MACE-MPA-0 (machine-learned potential) gives monoclinic Hf3SSe3Te2 (space group Cm) (remark: doubtful: it includes the strain energy of another functional's geometry) a formation energy of -1.21 eV per atom.